First-principles data

triclinic copper metavanadate in #2 was studied in r2SCAN meta-GGA, where its computed energy gap equals 1.4 eV.

Within HSE06 hybrid DFT, tetragonal Nb$_4$GaSi in #97 (at the lattice parameters of Zr$_4$GaSi) is found to have a computed energy gap of 0.0 eV.